Formula	Space group	Case	Functional	Remark	Surface energy [J/m2]
NbPt	Pmmm	(016) facet	r2SCAN meta-GGA	-	2.02
GdIn23As8Se24	Cm	(20-1) surface	r²SCAN+rVV10	perhaps lowered by a distortion	0.58
Co₂OsGe₂As₄	P2₁/c	(010) facet, no spin	r2SCAN meta-GGA	-	1.36
Mg34SiTe36	Pm	(11-1) surface	r²SCAN+rVV10	-	0.51
monoclinic Ba₂BiSbO₆	-	(112̄) facet	r2SCAN meta-GGA	-	0.70
Sc₄Os₃In	Cmmm	(150) facet	r2SCAN meta-GGA	perhaps lowered by a distortion	1.98
Hf₃Ta₂Si₃N	P6₃/mcm	(112̄1) facet	r2SCAN meta-GGA	-	2.47
In4SbAs3	Pmn21	(010) surface	r2SCAN meta-GGA	-	0.44
Na15LiRh8F48	P3	(10-11) surface	r2SCAN meta-GGA	-	0.31
VNi₂Be	P6₃/mmc	(101̄2) facet, no spin	DFT (PBEsol)	-	2.70
Cs₄NaSnWO₃F₉	Pm	(101) facet	r2SCAN meta-GGA	-	0.22
PtIn2	Fm-3m	(110) surface	r2SCAN meta-GGA	-	0.97